First-principles data

When Al2CuIr2Ti2V (space group P-4m2) is calculated with DFT-r2SCAN, the stiffness matrix element C11 is 341 GPa, the stiffness matrix element C12 is 81.6 GPa, the stiffness matrix element C13 is 157 GPa, the stiffness matrix element C33 is 274 GPa, the stiffness matrix element C44 is 130 GPa and the stiffness matrix element C66 is 64.3 GPa.